Calculated properties

| Compound | Space group | System | Functional | Remark | Result |
|---|---|---|---|---|---|
| IrTaSi | Pnma | mobile electrons | r2SCAN with spin–orbit coupling | The undoped crystal's own electrons and holes change the coefficient by 10 μV/K or more up to 10²¹ per cm³ at 300 K, up to 10²¹ at 600 K and up to 10²¹ at 900 K, and the second set's often at heavier doping and lower temperature too. Those values hang on the overlap, and on giving electrons and holes the same relaxation time. HSE06 gives these bands no gap | highest power factor over relaxation time (300 K) 0.046 ×10¹⁰ W/(m K² s); highest power factor over relaxation time (600 K) 0.33 ×10¹⁰ W/(m K² s); highest power factor over relaxation time (900 K) 0.91 ×10¹⁰ W/(m K² s) |
| As₂S₅ | C2/c | p-type conduction | r2SCAN with spin–orbit coupling | - | highest power factor over relaxation time (300 K) 13 ×10¹⁰ W/(m K² s); highest power factor over relaxation time (600 K) 28 ×10¹⁰ W/(m K² s); highest power factor over relaxation time (900 K) 41 ×10¹⁰ W/(m K² s) |
| Na₃InP₂O₈ | C2/m | mobile electrons | HSE06 with spin–orbit coupling | - | highest power factor over relaxation time (300 K) 3.0 ×10¹⁰ W/(m K² s); highest power factor over relaxation time (600 K) 8.2 ×10¹⁰ W/(m K² s); highest power factor over relaxation time (900 K) 15 ×10¹⁰ W/(m K² s) |
| Ga₄Ba₃O₉ | P-1 | mobile electrons | HSE06 with spin–orbit coupling | - | highest power factor over relaxation time (300 K) 2.6 ×10¹⁰ W/(m K² s); highest power factor over relaxation time (600 K) 7.2 ×10¹⁰ W/(m K² s); highest power factor over relaxation time (900 K) 13 ×10¹⁰ W/(m K² s) |
| B₂CS | I-42d | mobile electrons | HSE06 with spin–orbit coupling | - | highest power factor over relaxation time (300 K) 8.1 ×10¹⁰ W/(m K² s); highest power factor over relaxation time (600 K) 24 ×10¹⁰ W/(m K² s); highest power factor over relaxation time (900 K) 42 ×10¹⁰ W/(m K² s) |
| Cu3SbS4 | Pmn21 | holes | r2SCAN with spin–orbit coupling | The undoped crystal's own electrons and holes change the coefficient by 10 μV/K or more up to 10²⁰ per cm³ at 300 K, up to 10²⁰ at 600 K and up to 10²¹ at 900 K, and the second set's often at heavier doping and lower temperature too. Those values, of which some even have their sign reversed, hang on the gap, and on giving electrons and holes the same relaxation time. r2SCAN usually makes a gap too narrow. HSE06 gives these bands a gap of 0.49 eV | highest power factor over relaxation time (with a coefficient of at least 100 microvolt per K, 300 K) 8.6 ×10¹⁰ W/(m K² s) |
| Ag2SnTe2Se | Cmc21 | holes | r2SCAN with spin–orbit coupling | The undoped crystal's own electrons and holes change the coefficient by 10 μV/K or more up to 10¹⁹ per cm³ at 300 K, up to 10²⁰ at 600 K and up to 10²⁰ at 900 K, and the second set's often at heavier doping and lower temperature too. Those values, of which some even have their sign reversed, hang on the gap, and on giving electrons and holes the same relaxation time. r2SCAN usually makes a gap too narrow. HSE06 gives these bands a gap of 0.37 eV | highest power factor over relaxation time (300 K) 7.8 ×10¹⁰ W/(m K² s); highest power factor over relaxation time (600 K) 17 ×10¹⁰ W/(m K² s); highest power factor over relaxation time (900 K) 23 ×10¹⁰ W/(m K² s) |
| CdNaSb | Pnma | p-type conduction | HSE06 with spin–orbit coupling | - | highest power factor over relaxation time (with a coefficient of at least 100 microvolt per K, 300 K) 4.3 ×10¹⁰ W/(m K² s) |
| GaCsHP₃O₁₀ | C2 | mobile electrons | HSE06 with spin–orbit coupling | - | highest power factor over relaxation time (300 K) 2.9 ×10¹⁰ W/(m K² s); highest power factor over relaxation time (600 K) 8.0 ×10¹⁰ W/(m K² s); highest power factor over relaxation time (900 K) 14 ×10¹⁰ W/(m K² s) |
| Ca₅Ge₃O₁₁ | P-1 | mobile electrons | r2SCAN with spin–orbit coupling | - | highest power factor over relaxation time (300 K) 2.8 ×10¹⁰ W/(m K² s); highest power factor over relaxation time (600 K) 7.5 ×10¹⁰ W/(m K² s); highest power factor over relaxation time (900 K) 13 ×10¹⁰ W/(m K² s) |
| sperrylite (PtAs₂) | - | mobile electrons | r2SCAN with spin–orbit coupling | The undoped crystal's own electrons and holes change the coefficient by 10 μV/K or more up to 10¹⁸ per cm³ at 600 K and up to 10¹⁹ at 900 K, and the second set's often at heavier doping and lower temperature too. Those values hang on the gap, and on giving electrons and holes the same relaxation time. r2SCAN usually makes a gap too narrow. HSE06 gives these bands a gap of 0.64 eV | highest power factor over relaxation time (with a coefficient of at least 100 microvolt per K, 300 K) 5.9 ×10¹⁰ W/(m K² s); highest power factor over relaxation time (with a coefficient of at least 100 microvolt per K, 600 K) 23 ×10¹⁰ W/(m K² s) |
| LiBF4 | P3121 | electrons | HSE06 with spin–orbit coupling | - | highest power factor over relaxation time (300 K) 3.5 ×10¹⁰ W/(m K² s); highest power factor over relaxation time (600 K) 10 ×10¹⁰ W/(m K² s); highest power factor over relaxation time (900 K) 18 ×10¹⁰ W/(m K² s) |